DFT results

formula & space group & functional & result \\
\hline
Cs$_{2}$NaErF$_{6}$ double perovskite & - & DFT (r2SCAN) & electron occupation of the 5p subshell per cesium atom 5.9; centroid of the occupied Cs 5p PDOS (E$_{VBM}$ = 0) -4.11 eV; electron occupation of the 5d subshell per erbium atom 1.1; centroid of the occupied Er 5d PDOS (E$_{VBM}$ = 0) -1.41 eV; electron occupation of the 2p subshell per fluorine atom 5.7; centroid of the occupied F 2p PDOS (E$_{VBM}$ = 0) -0.60 eV \\
C$_{14}$H$_{10}$N$_{2}$O$_{4}$PtS$_{4}$ & P$\bar{1}$ & r2SCAN+rVV10 & electron occupation of the 2p subshell per carbon atom 2.4; centroid of the occupied C 2p PDOS (E$_{VBM}$ = 0) -6.09 eV; electron occupation of the 2p subshell per oxygen atom 4.6; centroid of the occupied O 2p PDOS (E$_{VBM}$ = 0) -4.30 eV; electron occupation of the 3p subshell per sulfur atom 4.2; centroid of the occupied S 3p PDOS (E$_{VBM}$ = 0) -2.93 eV \\
Sr2ZnO2IBr & I4mm & r2SCAN+rVV10 & electron occupation of the 3d subshell per zinc atom 9.9; centroid of the occupied Zn 3d PDOS (E$_{VBM}$ = 0) -6.15 eV; electron occupation of the 2p subshell per oxygen atom 5.4; centroid of the occupied O 2p PDOS (E$_{VBM}$ = 0) -2.87 eV; electron occupation of the 5p subshell per iodine atom 5.7; centroid of the occupied I 5p PDOS (E$_{VBM}$ = 0) -2.68 eV \\
EuOsRhB$_{2}$ & F222 & DFT (r2SCAN) & electron occupation of the 5d subshell per europium atom 1.6; E$_{F}$-referenced center of mass of the occupied Eu 5d partial DOS -3.32 eV; electron occupation of the 4f subshell per europium atom 6.7; E$_{F}$-referenced center of mass of the occupied Eu 4f partial DOS -0.35 eV; electron occupation of the 5d subshell per osmium atom 6.9; E$_{F}$-referenced center of mass of the occupied Os 5d partial DOS -3.02 eV \\
MoMn2P12 & C2/c & DFT (r2SCAN) & electron occupation of the 4d subshell per molybdenum atom 5.5; centroid of the occupied Mo 4d PDOS (E$_{VBM}$ = 0) -2.54 eV; electron occupation of the 3d subshell per manganese atom 6.2; centroid of the occupied Mn 3d PDOS (E$_{VBM}$ = 0) -1.71 eV; electron occupation of the 3p subshell per phosphorus atom 3.4; centroid of the occupied P 3p PDOS (E$_{VBM}$ = 0) -4.71 eV \\
Tl$_{3}$In$_{3}$CrCl$_{8}$ & C2/m & r2SCAN+U+rVV10 & electron occupation of the 6s subshell per thallium atom 1.9; centroid of the occupied Tl 6s PDOS (E$_{VBM}$ = 0) -4.49 eV; electron occupation of the 6p subshell per thallium atom 0.8; electron occupation of the 5s subshell per indium atom 1.9; centroid of the occupied In 5s PDOS (E$_{VBM}$ = 0) -2.72 eV; electron occupation of the 5p subshell per indium atom 0.8 \\
La$_{9}$InGe$_{3}$S$_{21}$ & R3 & DFT (r2SCAN) & electron occupation of the 4s subshell per germanium atom 1.2; centroid of the occupied Ge 4s PDOS (E$_{VBM}$ = 0) -9.80 eV; electron occupation of the 4p subshell per germanium atom 2.2; electron occupation of the 3p subshell per sulfur atom 4.7; centroid of the occupied S 3p PDOS (E$_{VBM}$ = 0) -1.86 eV \\
Fe$_{2}$Pd$_{9}$In & P4/mmm & DFT (r2SCAN) & electron occupation of the 5p subshell per indium atom 2.0; E$_{F}$-referenced center of mass of the occupied In 5p partial DOS -3.73 eV \\
Ti$_{8}$Al$_{4}$CN$_{3}$ & P$\bar{3}$m1 & DFT (r2SCAN) & electron occupation of the 3d subshell per titanium atom 2.8; E$_{F}$-referenced center of mass of the occupied Ti 3d partial DOS -2.40 eV; electron occupation of the 3p subshell per aluminum atom 2.4; E$_{F}$-referenced center of mass of the occupied Al 3p partial DOS -2.85 eV; electron occupation of the 2p subshell per carbon atom 3.3; E$_{F}$-referenced center of mass of the occupied C 2p partial DOS -3.47 eV \\
Na$_{3}$Cd$_{2}$IrO$_{6}$ & C2/m & DFT (r2SCAN) & electron occupation of the 4d subshell per cadmium atom 9.9; E$_{F}$-referenced center of mass of the occupied Cd 4d partial DOS -7.65 eV; electron occupation of the 5d subshell per iridium atom 6.4; E$_{F}$-referenced center of mass of the occupied Ir 5d partial DOS -4.24 eV; electron occupation of the 2p subshell per oxygen atom 5.1; E$_{F}$-referenced center of mass of the occupied O 2p partial DOS -3.36 eV \\
C$_{10}$H$_{22}$Cl$_{6}$Ga$_{2}$Se$_{2}$ & P$\bar{1}$ & r2SCAN+rVV10 & electron occupation of the 4s subshell per gallium atom 0.9; centroid of the occupied Ga 4s PDOS (E$_{VBM}$ = 0) -7.33 eV; electron occupation of the 4p subshell per gallium atom 1.5; electron occupation of the 2p subshell per carbon atom 3.3; electron occupation of the 1s subshell per hydrogen atom 0.7; centroid of the occupied H 1s PDOS (E$_{VBM}$ = 0) -3.96 eV \\
C$_{9}$H$_{3}$Cl$_{4}$NO$_{2}$ & P2$_{1}$2$_{1}$2$_{1}$ & r2SCAN+rVV10 & electron occupation of the 2p subshell per nitrogen atom 3.5; centroid of the occupied N 2p PDOS (E$_{VBM}$ = 0) -2.82 eV; electron occupation of the 3p subshell per chlorine atom 5.0; centroid of the occupied Cl 3p PDOS (E$_{VBM}$ = 0) -2.63 eV \\
Ca$_{2}$La$_{4}$As$_{3}$N$_{2}$ & I4/mmm & r2SCAN+rVV10 & electron occupation of the 5d subshell per lanthanum atom 1.7; E$_{F}$-referenced center of mass of the occupied La 5d partial DOS -2.84 eV; electron occupation of the 4f subshell per lanthanum atom 0.2; E$_{F}$-referenced center of mass of the occupied La 4f partial DOS -2.20 eV; electron occupation of the 4s subshell per arsenic atom 1.6; E$_{F}$-referenced center of mass of the occupied As 4s partial DOS -10.39 eV \\
V$_{2}$Ir$_{5}$Pd & Amm2 & DFT (r2SCAN) & electron occupation of the 3d subshell per vanadium atom 3.8; E$_{F}$-referenced center of mass of the occupied V 3d partial DOS -2.56 eV; electron occupation of the 5d subshell per iridium atom 7.9; E$_{F}$-referenced center of mass of the occupied Ir 5d partial DOS -3.80 eV; electron occupation of the 4d subshell per palladium atom 9.1; E$_{F}$-referenced center of mass of the occupied Pd 4d partial DOS -4.31 eV \\
La$_{2}$Zn$_{7}$Ge & P$\bar{4}$m2 & DFT (r2SCAN) & electron occupation of the 5d subshell per lanthanum atom 2.8; E$_{F}$-referenced center of mass of the occupied La 5d partial DOS -1.94 eV; electron occupation of the 4f subshell per lanthanum atom 0.2; E$_{F}$-referenced center of mass of the occupied La 4f partial DOS -1.45 eV; electron occupation of the 3d subshell per zinc atom 10; E$_{F}$-referenced center of mass of the occupied Zn 3d partial DOS -7.33 eV \\
La$_{6}$Sn$_{2}$CN & Fm$\bar{3}$m & DFT (r2SCAN) & electron occupation of the 5p subshell per tin atom 3.0; E$_{F}$-referenced center of mass of the occupied Sn 5p partial DOS -1.90 eV; electron occupation of the 2p subshell per carbon atom 3.0; E$_{F}$-referenced center of mass of the occupied C 2p partial DOS -1.80 eV; electron occupation of the 2p subshell per nitrogen atom 3.9; E$_{F}$-referenced center of mass of the occupied N 2p partial DOS -3.17 eV \\
NiRh$_{4}$CuIn$_{2}$ & P4/mmm & DFT (r2SCAN) & electron occupation of the 3d subshell per nickel atom 8.6; E$_{F}$-referenced center of mass of the occupied Ni 3d partial DOS -2.27 eV; electron occupation of the 4d subshell per rhodium atom 8.4; E$_{F}$-referenced center of mass of the occupied Rh 4d partial DOS -2.15 eV; electron occupation of the 3d subshell per copper atom 9.7; E$_{F}$-referenced center of mass of the occupied Cu 3d partial DOS -2.17 eV \\
Mg6ZnCoO8 & P4/mmm & r2SCAN+U & electron occupation of the 3d subshell per zinc atom 9.9; centroid of the occupied Zn 3d PDOS (E$_{VBM}$ = 0) -4.90 eV; electron occupation of the 3d subshell per cobalt atom 7.2; centroid of the occupied Co 3d PDOS (E$_{VBM}$ = 0) -2.46 eV; electron occupation of the 2p subshell per oxygen atom 5.5; centroid of the occupied O 2p PDOS (E$_{VBM}$ = 0) -2.89 eV \\
Ga2TeS2 & Cc & r2SCAN+rVV10 & electron occupation of the 4s subshell per gallium atom 1.0; centroid of the occupied Ga 4s PDOS (E$_{VBM}$ = 0) -7.32 eV; electron occupation of the 4p subshell per gallium atom 1.7; electron occupation of the 5s subshell per tellurium atom 1.7; centroid of the occupied Te 5s PDOS (E$_{VBM}$ = 0) -10.65 eV; electron occupation of the 5p subshell per tellurium atom 4.1 \\
C$_{4}$H$_{17}$MnN$_{3}$O$_{10}$S & P$\bar{1}$ & r2SCAN+U+rVV10 & electron occupation of the 2p subshell per nitrogen atom 3.5; centroid of the occupied N 2p PDOS (E$_{VBM}$ = 0) -5.01 eV; electron occupation of the 1s subshell per hydrogen atom 0.4; centroid of the occupied H 1s PDOS (E$_{VBM}$ = 0) -7.92 eV; electron occupation of the 3d subshell per manganese atom 5.2; centroid of the occupied Mn 3d PDOS (E$_{VBM}$ = 0) -2.14 eV \\
La2BiS & R-3m & r2SCAN+rVV10 & electron occupation of the 5d subshell per lanthanum atom 2.0; electron occupation of the 4f subshell per lanthanum atom 0.2; E$_{F}$-referenced center of mass of the occupied La 4f partial DOS -1.93 eV; electron occupation of the 6s subshell per bismuth atom 1.5; E$_{F}$-referenced center of mass of the occupied Bi 6s partial DOS -10.63 eV; electron occupation of the 6p subshell per bismuth atom 3.6 \\
LaPd6Au & P4/mmm & DFT (r2SCAN) & electron occupation of the 5d subshell per gold atom 9.7; E$_{F}$-referenced center of mass of the occupied Au 5d partial DOS -3.92 eV \\
Rb$_{3}$NaAu$_{2}$As$_{2}$ & Pm & r2SCAN+rVV10 & electron occupation of the 4p subshell per rubidium atom 6.0; centroid of the occupied Rb 4p PDOS (E$_{VBM}$ = 0) -11.98 eV; electron occupation of the 5d subshell per gold atom 9.7; centroid of the occupied Au 5d PDOS (E$_{VBM}$ = 0) -3.80 eV; electron occupation of the 4s subshell per arsenic atom 1.8; centroid of the occupied As 4s PDOS (E$_{VBM}$ = 0) -9.89 eV \\
Tl$_{2}$GaNp$_{3}$O$_{12}$ & P$\bar{1}$ & r2SCAN+U & electron occupation of the 6s subshell per thallium atom 1.9; centroid of the occupied Tl 6s PDOS (E$_{VBM}$ = 0) -3.05 eV; electron occupation of the 6p subshell per thallium atom 0.4; centroid of the occupied Tl 6p PDOS (E$_{VBM}$ = 0) -2.54 eV; electron occupation of the 4s subshell per gallium atom 0.5; centroid of the occupied Ga 4s PDOS (E$_{VBM}$ = 0) -6.91 eV \\
CsBa$_{2}$Al$_{2}$F$_{11}$ & I4/mmm & DFT (r2SCAN) & electron occupation of the 5p subshell per cesium atom 6.0; centroid of the occupied Cs 5p PDOS (E$_{VBM}$ = 0) -3.66 eV; electron occupation of the 5p subshell per barium atom 5.9; centroid of the occupied Ba 5p PDOS (E$_{VBM}$ = 0) -8.38 eV; electron occupation of the 3p subshell per aluminum atom 0.5; centroid of the occupied Al 3p PDOS (E$_{VBM}$ = 0) -2.82 eV \\
W8Cr & I4/mmm & DFT (r2SCAN) & electron occupation of the 5d subshell per tungsten atom 4.9; E$_{F}$-referenced center of mass of the occupied W 5d partial DOS -3.24 eV; electron occupation of the 3d subshell per chromium atom 5.1; E$_{F}$-referenced center of mass of the occupied Cr 3d partial DOS -2.29 eV \\
BaReO$_{4}$F & C2/m & DFT (r2SCAN) & electron occupation of the 2p subshell per fluorine atom 5.8; centroid of the occupied F 2p PDOS (E$_{VBM}$ = 0) -0.93 eV \\
Ca$_{2}$Rh$_{4}$ZnGe$_{3}$ & P$\bar{4}$m2 & DFT (r2SCAN) & electron occupation of the 4p subshell per germanium atom 3.0; E$_{F}$-referenced center of mass of the occupied Ge 4p partial DOS -3.63 eV \\
SrTaRh$_{2}$ & P4/mmm & DFT (r2SCAN) & electron occupation of the 5d subshell per tantalum atom 3.8; E$_{F}$-referenced center of mass of the occupied Ta 5d partial DOS -3.41 eV; electron occupation of the 4d subshell per rhodium atom 8.4; E$_{F}$-referenced center of mass of the occupied Rh 4d partial DOS -2.82 eV \\
Tl2ScGaCl6 & R-3 & r2SCAN+rVV10 & electron occupation of the 4p subshell per gallium atom 0.9; electron occupation of the 3p subshell per chlorine atom 5.4; centroid of the occupied Cl 3p PDOS (E$_{VBM}$ = 0) -2.49 eV \\
ScTc2Be9 & P63/mmc & DFT (r2SCAN) & electron occupation of the 3d subshell per scandium atom 1.8; E$_{F}$-referenced center of mass of the occupied Sc 3d partial DOS -2.31 eV; electron occupation of the 4d subshell per technetium atom 5.9; E$_{F}$-referenced center of mass of the occupied Tc 4d partial DOS -2.86 eV \\
Sr$_{2}$MgAu$_{4}$In$_{3}$ & P$\bar{4}$m2 & DFT (r2SCAN) & electron occupation of the 5d subshell per gold atom 9.7; E$_{F}$-referenced center of mass of the occupied Au 5d partial DOS -4.82 eV; electron occupation of the 5s subshell per indium atom 1.5; E$_{F}$-referenced center of mass of the occupied In 5s partial DOS -5.62 eV; electron occupation of the 5p subshell per indium atom 2.7; E$_{F}$-referenced center of mass of the occupied In 5p partial DOS -2.65 eV \\